Simulation summary

crystal, space group, system, functional, energy relative to the unstrained structure [meV per atom], "σ (uniaxial, tension positive) [GPa]"
tetragonal GdCo4B4, P42/nmc, -1.2% uniaxial strain parallel to [110], MACE-MPA-0 (machine-learned potential), 1.506, -4.128